According to RPA@r²SCAN, Ti₄BC₃ [Cm] (remark: doubtful: the cell and its end members may not have kept one structure) has a TiB–TiC mixing energy (Cmcm endmembers as reference) of 340.4 meV/atom.